Simulation summary

TiN in Fm-3m, cadmium at the nitrogen position by r2SCAN meta-GGA (remark: not checked against measurements) -> E_sol(Cd) vs. bulk Cd and N2 10.69 eV
vitreous CaMgSi2O6, one H2 molecule, most stable site in a single supercell, center 2.4 Å from the nearest unperturbed host atom, shortest guest–host distance d(H–O) = 2.18 Å by r²SCAN+rVV10 (remark: not checked against measurements; a learned potential made the glass) -> E_sol (vs. free gas, < 0 if bound) 0.01 eV, solution-energy zero-point correction ΔE_ZPE 0.13 eV
Ti2AlC in P63/mmc, iridium at the aluminum position by RPBE on r²SCAN geometries (remark: not checked against measurements) -> defect formation energy of dissolved Ir, chemical potentials fixed by bulk Ir and bulk Al 0.49 eV
TiAl3 in I4/mmm, scandium at the aluminum position, lowest-energy inequivalent site, rich limits bounded by the elemental phases or spontaneous vacancy formation, competing compounds not considered by PBEsol on r²SCAN geometries (remark: not checked against measurements) -> defect formation energy of dissolved Sc, Ti-rich chemical potentials, bulk Sc reference -0.05 eV, defect formation energy of dissolved Sc, Al-rich chemical potentials, bulk Sc reference 0.49 eV